Calculated properties

Calculations on Ba3SiO in Cmcm with r2SCAN+rVV10 yield a ⟨γ⟩_Wulff of 0.51 J/m², a Wulff area fraction of the main facet family of 29 %, a Wulff shape flatness of 1.49, an elongation of the equilibrium crystal shape of 1.05, a Wadell sphericity of the Wulff polyhedron of 0.91 and a ΔEf (5 nm particle) of -1.210 eV/atom.